Simulation summary

- C at a Σ = 11 (332)[1-10] symmetric tilt GB in body-centred cubic Mo, 1 solute atom per 0.93 nm²: GGA-PBEsol (remark: only its sign in r2SCAN was checked against measurements) Rice-Wang change in work of separation per solute atom, solute at its most stable site on either fracture surface (negative if embrittling) 0.79 eV
- Mo at the Σ13 (31-40)[0001] symmetric tilt grain boundary in hcp Ru, one solute atom per 0.83 nm²: GGA-PBEsol (remark: only its sign in r2SCAN was checked against measurements) Rice-Wang change in work of separation per solute atom, solute at its most stable site on either fracture surface (negative if embrittling) 0.07 eV
- O solute atom at the [001] symmetric tilt Σ5 (210) grain boundary in face-centred cubic Cu, 1 solute atom per 0.86 nm²: GGA-PBEsol (remark: only its sign in r2SCAN was checked against measurements) ΔW_sep per solute atom (Rice-Wang), as-cleaved solute site, negative for embrittlement -1.04 eV